[optB88-vdW] Hf3P (space group I-4) (remark: doubtful: it includes the strain energy of another functional's geometry): enthalpy of formation = -0.77 eV/atom
[r2SCAN meta-GGA] La5AgPb3 (space group P63/mcm), Ba substituting for La (14-fold site), 1 in 20: DOS near E_F (about ±0.4 eV) = 0.873 states/eV per atom
[HSE06 hybrid DFT] Pd2CuIn3 (space group P4/mmm): DOS near E_F (about ±0.4 eV) = 0.241 states/eV per atom
[DFT (PBEsol)] B2Fe3U (space group P6/mmm), neutral missing boron atom, supercell size: 36 atoms: average nearest-neighbor outward relaxation at the defect site = 0.005 Å, maximum displacement of a host atom from its unrelaxed position = 0.062 Å